First-principles data

HCHO/c-TaN(100), clean surface, distorted, molecular adsorption, coverage 0.65 nm⁻²; rev-vdW-DF2 (remark: the thin slab distorts; the surface is metastable, as it has a lower form); shortest bond from adsorbate O to surface Ta: 1.92 Å